Computed values

WC predicts that ScCu5 (F-43m, cubic) (remark: doubtful: it includes the strain energy of another functional's geometry) has a formation enthalpy of -0.16 eV/atom. optB88-vdW predicts that LaNiSn (P4/nmm, tetragonal) has a formation enthalpy of -0.42 eV/atom.